titanium adatom on the aluminum-terminated (103) face of D022-type Al3Ti, ideal cut, lowest-energy termination
functional: RPBE
remark: not checked against measurements; its lowest form is Ti on Al's site plus Al adatom; uses lower magnetic states in which it wasn't relaxed; this ideal face wouldn't be stable in equilibrium
effective formation energy with chemical potentials set by the stoichiometric bulk crystal at 300 °C: 0.87 eV

AlZr3 [Pm-3m], vacant Al site (Vac(Al))
functional: PBEsol
remark: the same calculation in r2SCAN missed its lab check on diffusion in compounds
effective E_f of the defect in stoichiometric material at 300 °C: 2.26 eV

AlRh [Pm-3m], V_RhV_Al
functional: RPBE
remark: the same calculation in r2SCAN missed its lab check on diffusion in compounds
effective E_f of the defect in stoichiometric material at 300 °C: 1.72 eV

Ca vacancy on Al-terminated I4/mmm Al4Ca(112), ideal cut, lowest-energy termination
functional: r²SCAN
remark: not checked against measurements
effective formation energy with chemical potentials set by the stoichiometric bulk crystal at 300 °C: 1.09 eV

ScAl2 [Fd-3m], vacant Al site (Vac(Al))
functional: r²SCAN
remark: this method missed its lab check on diffusion in compounds
effective E_f of the defect in stoichiometric material at 300 °C: 1.61 eV

Al3Zr4 [P6/mmm], Zr interstitial (Zr(i))
functional: r²SCAN
remark: not checked against measurements; its lowest form is Zr on Al's site plus Al interstitial
effective E_f of the defect in stoichiometric material at 300 °C: 4.98 eV
binding energy E_b (Zr on Al's site and Al interstitial, energy released on pairing): 0.92 eV

Pd2Si [P-62m], Pd-Si divacancy
functional: PBEsol
remark: the same calculation in r2SCAN missed its lab check on diffusion in compounds; may depend on the cell's size; the crystal distorts easily, so it may depend on the cell
effective E_f of the defect in stoichiometric material at 300 °C: 2.70 eV

TiSi [Pnma], Ti_Si-V_Si pair
functional: RPBE
remark: the same calculation in r2SCAN missed its lab check on diffusion in compounds; uses lower magnetic states in which it wasn't relaxed
effective E_f of the defect in stoichiometric material at 300 °C: 4.49 eV

tantalum adatom on the aluminum-terminated (001) face of D022-type Al3Ta, ideal cut, lowest-energy termination
functional: PBEsol
remark: not checked against measurements; its lowest form is Ta on Al's site plus Al adatom; this ideal face wouldn't be stable in equilibrium
effective formation energy with chemical potentials set by the stoichiometric bulk crystal at 300 °C: 1.13 eV

NiSi [Pnma], vacant Ni site (Vac(Ni))
functional: r²SCAN
remark: this method missed its lab check on diffusion in compounds
effective E_f of the defect in stoichiometric material at 300 °C: 1.34 eV

Rh2Si [Pnma], Rh_Si-V_Si pair
functional: PBEsol
remark: the same calculation in r2SCAN missed its lab check on diffusion in compounds
effective E_f of the defect in stoichiometric material at 300 °C: 3.15 eV

VSi2 [P6_222], Si interstitial (Si(i))
functional: RPBE
remark: not checked against measurements
effective E_f of the defect in stoichiometric material at 300 °C: 4.33 eV

the Ni vacancy on Si-terminated fluorite NiSi2(311), ideal cut, lowest-energy termination
functional: PBEsol
remark: not checked against measurements; its lowest form is Si vacancy plus Si on Ni's site; which defect holds an off-stoichiometry is unsure; a lower form of the defect may exist; may depend on the cell's size; this ideal face wouldn't be stable in equilibrium
effective formation energy with chemical potentials set by the stoichiometric bulk crystal at 300 °C: -0.08 eV

LaAl2 [Fd-3m], La interstitial (La(i))
functional: RPBE
remark: not checked against measurements; its lowest form is La on Al's site plus Al interstitial
effective E_f of the defect in stoichiometric material at 300 °C: 3.78 eV
binding energy E_b (La on Al's site and Al interstitial, energy released on pairing): 0.81 eV

Ca adatom on Al2Ca(111) (C15 structure, Ca termination), top atoms shifted to the lowest form found in the cut's own cell
functional: RPBE
remark: not checked against measurements; this form of the face wouldn't be stable in equilibrium
effective formation energy with chemical potentials set by the stoichiometric bulk crystal at 300 °C: 1.09 eV

the Si adatom on Si-terminated R-3m CaSi2(0001), ideal cut, lowest-energy termination
functional: r²SCAN
remark: not checked against measurements; this ideal face wouldn't be stable in equilibrium
effective formation energy with chemical potentials set by the stoichiometric bulk crystal at 300 °C: 0.16 eV

Mo5Si3 [I4/mcm], Si_Mo-V_Mo pair
functional: RPBE
remark: the same calculation in r2SCAN missed its lab check on diffusion in compounds
effective E_f of the defect in stoichiometric material at 300 °C: 2.80 eV

vacancy on the Al sublattice at the Al-terminated (001) facet of D0_22-ordered Al3Hf, top atoms shifted to the lowest form found in the cut's own cell
functional: r²SCAN
remark: not checked against measurements
effective formation energy with chemical potentials set by the stoichiometric bulk crystal at 300 °C: 0.19 eV

Al vacancy on Al-terminated D019 Al3Y(10-11), ideal cut, lowest-energy termination
functional: PBEsol
remark: not checked against measurements; this ideal face wouldn't be stable in equilibrium
effective formation energy with chemical potentials set by the stoichiometric bulk crystal at 300 °C: 0.23 eV

ScAl3 [Pm-3m], Al_Sc-V_Sc pair
functional: RPBE
remark: the same calculation in r2SCAN missed its lab check on diffusion in compounds
effective E_f of the defect in stoichiometric material at 300 °C: 2.62 eV

Cu vacancy on Al-terminated D513 Cu2Al3(0001), ideal cut
functional: r²SCAN
remark: not checked against measurements; its lowest form is Al vacancy plus Al on Cu's site; another, rearranged cut of this plane is lower; this ideal face wouldn't be stable in equilibrium
effective formation energy with chemical potentials set by the stoichiometric bulk crystal at 300 °C: 1.12 eV

AlAu [P2_1/m], Al_Au-V_Au pair, cell with β = 92°
functional: RPBE
remark: the same calculation in r2SCAN missed its lab check on diffusion in compounds
effective E_f of the defect in stoichiometric material at 300 °C: 1.20 eV

the Cu vacancy on Al/Cu-terminated C2/m CuAl(20-1), top atoms shifted to the lowest form found in the cut's own cell, cell with β = 125°
functional: r²SCAN
remark: not checked against measurements; this form of the face wouldn't be stable in equilibrium
effective formation energy with chemical potentials set by the stoichiometric bulk crystal at 300 °C: 0.05 eV

Al adatom on Al-terminated θ-CuAl2(001), ideal cut, lowest-energy termination
functional: PBEsol
remark: not checked against measurements
effective formation energy with chemical potentials set by the stoichiometric bulk crystal at 300 °C: 0.53 eV